{"formula": "Ca9O9Re", "sg": "P4/mmm", "xc": "r2SCAN", "magnetic moment [μB per atom]": 0.00}